Simulation summary

Formula & Space group & System & Functional & Remark & Result \\
\hline
one W atom on free-standing pristine monolayer GaSe & - & - & RPBE on r2SCAN+rVV10 geometries & the same calculation in r2SCAN+rVV10 missed its lab check & binding energy at the global-minimum site with respect to the free atom, positive if bound 3.75 eV \\
single Hf atom on suspended 1H-MoS2 monolayer with a 21.8° 5-7 tilt grain boundary having Mo-Mo bonds & - & - & RPBE on r2SCAN+rVV10 geometries & the same calculation in r2SCAN+rVV10 missed its lab check & binding energy at the global-minimum site with respect to the free atom, positive if bound 5.74 eV; ΔE_TS for atom permeation, referenced to the gas-phase atom -4.01 eV; most favourable site energy, adatom on the perfect sheet taken as zero -3.81 eV; energy difference between the penetration transition state and an adatom on the pristine sheet, positive if the transition state is higher -2.07 eV \\
one Sb atom on free-standing monolayer 1T-ZrS2 with two S vacancies, one in each face and as close as they can be & - & - & r2SCAN+rVV10 & this method missed its lab check; may not be converged; the empty opening is metastable & binding energy at the global-minimum site with respect to the free atom, positive if bound 3.94 eV; ΔE_TS for atom permeation, referenced to the gas-phase atom -2.04 eV; adsorption energy at the most stable site relative to bulk Sb, negative if more stable than the bulk -1.15 eV; energy relative to bulk Sb at the transition state for passing through 0.75 eV; most favourable site energy, adatom on the perfect sheet taken as zero -3.55 eV; energy difference between the penetration transition state and an adatom on the pristine sheet, positive if the transition state is higher -1.65 eV \\
copper dialuminide (CuAl2) & I4/mcm, No. 140 & Mo_Al-O_i pair, θ phase structure, 96-site supercell, 3.68 Å apart, sharing 1 host neighbour, O beside 4 Al & r²SCAN & not checked against measurements; the interaction reaches far, so further shells and periodic images may matter & E_bind (> 0 attractive, < 0 repulsive) 0.259 eV \\
one Pt atom on free-standing graphene with a divacancy whose 4 rim atoms are replaced by N & - & - & r2SCAN+rVV10 & this method missed its lab check & binding energy at the global-minimum site with respect to the free atom, positive if bound 8.19 eV; adsorption energy at the most stable site relative to bulk Pt, negative if more stable than the bulk -2.08 eV; most favourable site energy, adatom on the perfect sheet taken as zero -6.44 eV \\
single Li adatom on free-standing pristine graphene under 4% biaxial tensile strain & - & - & RPBE on r2SCAN+rVV10 geometries & the same calculation in r2SCAN+rVV10 missed its lab check & binding energy at the global-minimum site with respect to the free atom, positive if bound 1.40 eV; ΔE_TS for atom permeation, referenced to the gas-phase atom 4.53 eV \\
one Ca atom on a freestanding ML h-BN membrane with a tetra-vacancy (B site and its three nearest-neighbour sites empty) & - & - & rev-vdW-DF2 on r2SCAN+rVV10 geometries & the same calculation in r2SCAN+rVV10 missed its lab check & binding energy at the global-minimum site with respect to the free atom, positive if bound 1.10 eV; ΔE_TS for atom permeation, referenced to the gas-phase atom -0.68 eV; most favourable site energy, adatom on the perfect sheet taken as zero -0.90 eV; energy difference between the penetration transition state and an adatom on the pristine sheet, positive if the transition state is higher -0.48 eV \\
copper (Cu) & Fm-3m, No. 225 & C-H interstitial pair, supercell, N_sites = 108 & PBEsol on rescaled r2SCAN geometries & not checked against measurements & E_b of the most stable configuration found (E_b > 0 for attraction) 0.007 eV \\
one Pb atom on freestanding graphene with a single C vacancy surrounded by 3 substitutional N atoms in place of its rim atoms & - & - & rev-vdW-DF2 on r2SCAN+rVV10 geometries & the same calculation in r2SCAN+rVV10 missed its lab check & binding energy at the global-minimum site with respect to the free atom, positive if bound 3.85 eV; ΔE_TS for atom permeation, referenced to the gas-phase atom 2.17 eV; most favourable site energy, adatom on the perfect sheet taken as zero -3.38 eV; energy difference between the penetration transition state and an adatom on the pristine sheet, positive if the transition state is higher 2.64 eV \\
aluminum (Al) & Fm-3m, No. 225 & H-N interstitial pair, 108-site cell, pair separation 3.36 Å, no common host neighbours, H with 4 and N with 4 Al neighbours & RPBE on rescaled r2SCAN geometries & not checked against measurements; takes r2SCAN's k-mesh correction, which is too large for this functional & E_bind (> 0 attractive, < 0 repulsive) 0.023 eV \\
one Pt atom on a freestanding ML h-BN membrane with a tetra-vacancy (B site and its three nearest-neighbour sites empty) & - & - & HSE06+rVV10 on r2SCAN+rVV10 geometries & the same calculation in r2SCAN+rVV10 missed its lab check & binding energy at the global-minimum site with respect to the free atom, positive if bound 6.05 eV; most favourable site energy, adatom on the perfect sheet taken as zero -4.49 eV \\
one Au atom on defect-free freestanding single-layer 1H-TaS2 & - & - & RPBE on rev-vdW-DF2 geometries & the same calculation in r2SCAN+rVV10 missed its lab check & binding energy at the global-minimum site with respect to the free atom, positive if bound 0.93 eV; ΔE_TS for atom permeation, referenced to the gas-phase atom 2.50 eV \\